HSE06 on r2SCAN geometries run on amorphous InGaZnO4 (cooled at 270 K/ps), In atom (bonded to 5 O; 3.58 Å from the defect) at an O vacancy holding one H (charge -1; as H on metal; the missing O was bonded to 2 In and 1 Ga; nearest metals In at 1.8 Å, Ga at 2.1 Å, In at 2.4 Å, In at 3.5 Å and Ga at 3.5 Å) (remark: such values missed their lab check, which had only other elements; a learned potential made the glass; it may ionize in a larger cell; metals trap two of the electrons, and in HSE06 such forms are almost never as stable as charge +1) finished: C_Q(¹¹⁵In) = 222 MHz